[scalar-relativistic MP2] an isolated pair of neutral Zr and Sb atoms, lowest electronic state found, head-on collision, by centre-of-mass energy (remark: not checked against measurements): distance of closest approach at 1 eV = 2.039 Å, distance of closest approach at 30 eV = 1.529 Å, distance of closest approach at 100 eV = 1.225 Å, distance of closest approach at 300 eV = 0.950 Å, distance of closest approach at 1000 eV = 0.702 Å, distance of closest approach at 3000 eV = 0.497 Å